Computed values

When Li₂SbNbS₆ (R3) is calculated with DFT (PBE), the mass per unit volume is 3.469 g/cm³, the mean nearest-neighbour distance is 2.418 Å, the unit-cell edge length a is 6.382 Å, the unit-cell edge length c is 17.14 Å and the mean distance between the antimony site and the 6 closest atoms is 2.608 Å.

When ZnSnSSe (P3m1) is calculated with DFT (PBEsol), the harmonic mean of the directional hole effective masses is 0.287 m_e, the isotropic shear modulus μ (Hill approximation) is 15.19 GPa, the Hill-averaged Young's modulus is 37.86 GPa, the C11 is 86.24 GPa and the C12 is 27.38 GPa.

When B20 MnSi ((001) plane strained biaxially by -0.8%) is calculated with DFT (PBEsol), the electronic density of states near the Fermi level (within about 0.2 eV) is 0.701 states/eV per atom, the DOS spin polarization near EF is -32.13 %, the largest atomic spin magnetic moment is 0.905 μ_B, the energy relative to the unstrained structure is 2.250 meV atom⁻¹ and the average in-plane normal stress (+ tensile, − compressive) is -3.817 GPa. Experimentally, unstrained MnSi (B20, P213) has an ordered moment of 0.4 μB (for Mn, approximate, low-temperature helical phase).

We ran MACE-MPA-0 (machine-learned potential) on GeSi₇C₇Sn (P3m1) and found that its compression modulus is 160 GPa.